Computed values

Within PBEsol (partly with r²SCAN force constants) + T-matrix and Boltzmann transport, Fe(C) in β-SiC (neutral, Fe relaxed off-center, resembling a vacancy-interstitial pair) (remark: the same calculation in r2SCAN missed its lab check; may not be converged in the phonon mesh; from a small supercell, whose images affect the defect strongly; rough, as a distortion around the defect is nearly unstable) is found to have a lattice contribution to the thermal conductivity at 300 K with 1 × 10¹⁷ defects per cm³ of 481 W m⁻¹ K⁻¹, a lattice thermal conductivity κ_L (300 K, 1e18 defects/cm³) of 464 W m⁻¹ K⁻¹, a lattice thermal conductivity at 300 K for a defect concentration of 1 × 10¹⁹ cm⁻³ of 362 W m⁻¹ K⁻¹ and a lattice thermal conductivity (LTC) with 1 × 10^20 defects/cm^3 at T = 300 K of 148 W m⁻¹ K⁻¹.